Calculated properties

| formula | system | functional | shortest O–Mg bond length [Å] | maximum bond distance r_max(O–Mg) [Å] | interatomic distance of the O-Ga bond (substrate to adsorbate) [Å] |
|---|---|---|---|---|---|
| clean MgO(100) slab | surface O atom (bonded to 5 Mg, and to Ga of the adsorbate; 0.2 Å above the adsorbate-free surface's top heavy atom) beside intact adsorbed GaMe3, adsorbed at an areal density of 0.71/nm² | r2SCAN+rVV10 | 2.16 | 2.30 | 2.04 |